Simulation summary

SevenNet-l3i5 (machine-learned potential) gives In substituting for Ge (site 5 of 5) in GeC (Cm) (1 in 15) a substitutional energy of 1.6 eV.
PET-MAD-S 1.6 (machine-learned potential) gives As_P in Zn₂PBr (P3m1) (sublattice concentration 1/9) a substitutional energy of 0.2 eV.
GGA-PBEsol gives neutral V_O (site 2 of 4) in Hf₃ZrO₈ (P4̄m2) (periodic cell with 48 atoms) a maximum host-atom displacement of 0.092 angstrom.
PBE+D3(BJ) predicts that a neutral Se interstitial in 1T-SnSe2 (P-3m1) (27-atom cell, Sn-rich) has an energy of formation of 2.3 eV.